Computed values

HSE06 run on aluminium monoselenide (space group #225) finished: formation energy = -0.46 eV per atom
HSE06+D3(BJ) run on N2Se3O2 (space group #15) finished: formation energy = 0.35 eV per atom
LDA run on VN2F4 (space group #2) (remark: doubtful: it includes the strain energy of another functional's geometry) finished: formation energy = -2.06 eV per atom
PBEsol run on GaSb3N3As (space group P3m1) finished: formation energy = 0.32 eV per atom